Calculated properties

A pair made of a niobium substitutional on hafnium and nitrogen at an interstitial site in monoclinic hafnium dioxide [P21/c] (charge -1, spin 1/2, about C1 symmetry, nucleus: Hf with 7 O at 2.03 to 2.86 Å and 1 N at 2.18 Å, 3.53 Å from the atom with the most spin) was studied in DD-PBE0 on HSE06 geometries (remark: hardly checked against measurements for such a metal; this charge is never the stable one; the isotropic part lacks core polarization), where its isotropic ¹⁷⁷Hf hyperfine coupling a equals 28.1 MHz and its axial ¹⁷⁷Hf hyperfine coupling b (A∥ = a + 2b) equals 0.73 MHz.
Within transition-state theory on RPBE with PBEsol's prefactor, a single Bi atom adsorbed at a close-packed step of V(110) (remark: the same calculation in r2SCAN+rVV10 missed its lab check on barriers; the adatom is metastable, as it's lower once it enters or rearranges the surface) is found to have a rate per path of hopping on the terrace (25 °C) of 1.2e+10 s⁻¹ and a rate per path of hopping on the terrace (100 °C) of 2.8e+10 s⁻¹.
Within r2SCAN on r2SCAN+rVV10 geometries, the reaction Zn-O + NH3 → Zn-NH2 + H-O of one molecule with one Zn-O bond in amorphous ZnSnO3 (at one 1.92 Å bond picked for a low transition state, with the attacked Zn bonded to 4 O, and the leaving O to 2 Zn and 1 Sn at angles of 123° and 125° to the bond) (remark: the same calculation in r2SCAN+rVV10 missed its lab check on reaction energies; a learned potential made the glass; other bonds change too; the search is unsure in glasses with a metal; the attacked bond doesn't fully break) is found to have a reaction energy (from the free gas and the empty glass, negative if favourable) of 1.10 eV.
A pair made of a hafnium substitutional on silicon and a magnesium substitutional on silicon in beta-trisilicon tetranitride [P63/m] (spin magnetic moments of 0 and 1 μB in charge states 0 and -1, respectively) was studied in DFT-r2SCAN (remark: from an extrapolated curve; such values missed their lab check), where its relaxation energy (charge 0, from the geometry of charge -1) equals 1.33 eV.
An O atom (neighbours Zn at 1.90 Å (which has 3 O), In at 2.11 Å (5 O), In at 2.14 Å (6 O), In at 2.46 Å (6 O); 2.28 Å from the defect) at an O vacancy (charge +2; the missing O was bonded to 2 In and 1 Zn; nearest metals In at 2.3 Å, Zn at 2.4 Å, In at 2.6 Å, Zn at 2.9 Å and In at 3.1 Å) in amorphous phase of In-Ga-Zn-O with 4:1:1 cation stoichiometry (1 eV broadening, energies calibrated against the measured ZnO peak) was studied in r2SCAN with a full core hole (remark: such values missed their lab check; a learned potential made the glass), where its onset of the O K-edge absorption (where the cross-section reaches 0.25 Mb) equals 531.57 eV, its centroid of the O K-edge absorption (over 528 to 548 eV) equals 538.42 eV, its peak energy of the O K-edge absorption (1st of 3 peaks) equals 533.4 eV, its peak energy of the O K-edge absorption (2nd of 3 peaks) equals 538.0 eV and its peak energy of the O K-edge absorption (3rd of 3 peaks) equals 544.4 eV.
Within RPBE on rescaled rev-vdW-DF2 geometries, Ir substituting for one W atom at a depth of 1.5 Å in W(100) (remark: the same calculation in rev-vdW-DF2 missed its lab check on pure metals) is found to have a substitution energy (Ir taken from solid Ir, W returned to solid W) of 0.33 eV and a segregation energy (from the like site 4.6 Å deep, negative if this site is favored) of -0.17 eV.
A surface Ru atom (bonded to O and 9 Ru, and to C of the adsorbate; 1.1 Å below the adsorbate-free surface's top heavy atom; one of 2 alike) beside intact adsorbed CF2 on Ru(0001) slab with an ordered (2×2) overlayer of O adatoms in threefold hcp positions (¼ monolayer) (coverage = 0.99/nm2) was studied in r2SCAN+rVV10 (remark: at best metastable, as a reacted form is lower), where its bond length Ru-O equals 2.04 Å, its shortest bond length Ru-Ru equals 2.60 Å, its longest bond length Ru-Ru equals 2.84 Å and its bond length Ru-C (to the adsorbate) equals 2.04 Å.
H/Ir(100) adlayer system with atomic H (periodic surface cell of 1.19 square nanometres) was studied in rev-vdW-DF2, where its work function (7.6 per nm²) equals 5.76 eV, its mean Bader charge per adsorbate (7.6 per nm²) equals -0.13 e, its work function (10.1 per nm²) equals 5.73 eV, its mean Bader charge per adsorbate (10.1 per nm²) equals -0.13 e, its work function (13.4 per nm²) equals 5.69 eV and its mean Bader charge per adsorbate (13.4 per nm²) equals -0.12 e.